Computed values

formula & space group & method & remark & result \\
\hline
tetragonal LiYS2 & I-42d, No. 122 & DFT (PBEsol) & without LO-TO splitting & top zone-centre optical mode 329 cm⁻¹ \\
TiRhNiCu & Pmmm & DFT (PBEsol) & - & V/N 12 A^3/atom \\